According to HSE06 on r²SCAN geometries, an O atom (bonded to 1 In, 1 Ga and 2 Zn; to 1 In, 1 Ga and 1 Zn without the defect; 2.48 Å from the defect) at interstitial H (charge -1; as H on metal; nearest metals Zn at 1.7 Å, Ga at 1.7 Å, Zn at 2.8 Å, Zn at 2.9 Å and Ga at 3.1 Å) in amorphous InGaZnO_x (In/Ga/Zn molar ratio 5/1/3) (remark: such values missed their lab check; a learned potential made the glass; usually not the lowest form at this charge; includes a lasting rearrangement of the glass) has an oxygen-17 quadrupolar coupling C_Q of -4.25 MHz. According to r²SCAN-D4//ωB97X-D3(BJ), the gas-phase dissociative ionization e⁻ + tBuBr → tBu⁺ + Br + 2 e⁻ (parent molecule: tert-butyl bromide) has a thermochemical threshold E_th(0 K) of 9.55 eV. At the r²SCAN+rVV10 level, Hf(MeCp)2Me(OMe) adsorbed on Si(100)-(2×1), with one H on each dimer atom (adsorbed without dissociation, 0.42/nm²) shows a surface deformation energy of 0.01 eV, an adsorbate distortion energy of 0.00 eV, an interaction energy of the deformed adsorbate and surface of -0.64 eV and a nonlocal vdW term of the adsorption energy of -0.51 eV. According to B3LYP-D4/C-PCM, aqueous Ge-Si scission with HF as the etching species (GeH(SiH3)2-SiH3 cluster for SiGe) (with 3 extra water molecules treated explicitly, 1 mol L⁻¹ etchant, direct pathway involving no adduct) (remark: this method missed its lab check; ωB97M-V's barriers for Ge and SiGe are far above those from measured etch rates) has a Gibbs free energy increase at 25 °C between the two points that define the ωB97M-V barrier of 191.9 kJ mol⁻¹. According to HSE06 on r²SCAN geometries, an O atom (bonded to 2 In and 1 Ga; 2.83 Å from the defect) at an O vacancy holding one H (charge +1; as H on metal; the missing O was bonded to 3 In; nearest metals In at 1.9 Å, In at 2.1 Å, In at 2.1 Å, Zn at 3.2 Å and Zn at 3.4 Å) in reduced-density amorphous InGaZnO4 (ρ = 4.75 g cm⁻³) (remark: such values missed their lab check; a learned potential made the glass) has an oxygen-17 quadrupolar coupling C_Q of 3.16 MHz. At the ωB97X-D3(BJ) level, gaseous Zn(CH3O)(CH3) shows a net dipole moment of 1.60 D. At the HSE06 on r²SCAN geometries level, an O atom (neighbours In at 2.19 Å (which has 4 O), In at 2.21 Å (5 O), In at 2.26 Å (6 O), In at 2.35 Å (4 O); 2.92 Å from the defect) at an O vacancy (charge +1; the missing O was bonded to 1 In, 1 Ga and 1 Zn; nearest metals In at 1.5 Å, Zn at 2.1 Å, Zn at 2.8 Å, Ga at 3.2 Å and Ga at 3.4 Å) in amorphous InGaZnO_x (In/Ga/Zn molar ratio 4/2/3) (remark: not checked against measurements; a learned potential made the glass; this form is never the stable one in HSE06) shows a ¹⁷O isotropic hyperfine coupling constant of -78.2 MHz, a smallest-magnitude ¹⁷O A-tensor principal component of -67.5 MHz, a principal ¹⁷O hyperfine coupling constant of intermediate magnitude of -67.6 MHz and a largest-magnitude ¹⁷O A-tensor principal component of -99.4 MHz. According to r²SCAN+rVV10, zb-GaN:Sb with Sb on 25% of cation sites (unstressed, disorder represented by a single Ga36Sb12N48 quasirandom cell) has a Bader charge of Ga (average) of 1.64 e, a Bader charge of Sb (average) of 1.50 e and a Bader charge of N (average) of -1.60 e.